Computed values

HSE06-D3(BJ)//r2SCAN+rVV10 gives the reaction Ga-O-H* + AlMe3 → Ga-O-AlMe2* + CH4 (next cycle's ligand exchange; following O-H* + GaMe3 → O-GaMe2* + CH4 and then O-GaMe2* + H2O → O-GaMe(OH)* + CH4 and then O-GaMe(OH)* + H2O → O-Ga(OH)2* + CH4; the grafted Ga is bonded to one O and one OH of the surface) on (101)-oriented alpha-cristobalite SiO$_{2}$ with a silanol number of 4.9 OH/nm2 (all single silanols) (1.63 nm² cell) (remark: not checked against measurements; the starting surface has a lower form) an adsorption energy E$_{ads}$ of the reactant (negative = exothermic) of -1.41 eV, a ΔE$_{rxn}$ (separated reactants → separated products) of -2.04 eV, a reaction energy ΔE at the best site sampled, with reactants and products at infinite separation of -2.24 eV, a ΔE (separated reactants → adsorbed products, before desorption) of -2.14 eV and an energy of desorption of the volatile reaction product of 0.10 eV.
RPBE//r2SCAN+rVV10 gives the reaction O-H* + TiCl4 → O-TiCl3* + HCl (first ligand exchange) on Ge(100)-(2×1), with one OH and one H on each dimer, and every OH on the same side of the row (1.28 nm² cell) (remark: not checked against measurements) an E$_{ads}$ before reaction (negative = bound) of 0.19 eV, a ΔE$_{rxn}$ from the separated reactants to the separated products of 0.21 eV, a reaction energy ΔE, separated reactants → adsorbed products (before desorption) of 0.41 eV and a desorption energy of the volatile product of -0.20 eV.